Q: What does optB88-vdW//r2SCAN+rVV10 give for the reaction O-H* + MoF6 → O-MoF5* + HF at a full inhibitor layer of bis(dimethylamino)dimethylsilane (bound by SiMe2(NMe2)2 + H* → SiC4H12N* + C2H7N; 2.1 per nm²), less one molecule per cell, on amorphous SiO2 with 4.1 OH per nm² (1.45 nm² cell) (remark: not checked against measurements; its electronic state is in doubt; one patch of a glass that a learned potential made; the reference layer relaxed to a lower form; the slab has a lower form)?
A: The barrier height measured from the adsorbed state is 1.09 eV.

Q: What does HSE06-D3(BJ)//r2SCAN+rVV10 give for the reaction hexyne → C6H10* (in which the surface's Si-Si bond parts; hexyne = 3-hexyne) on Si(100)-2×1:H, with a single H on every dimer atom (cell footprint 1.18 nm²) (remark: r2SCAN+rVV10 missed its lab check on barriers)?
A: The barrier height measured from the adsorbed state is 1.83 eV and the transition-state level, with the zero of energy at the separated reactants is 1.36 eV.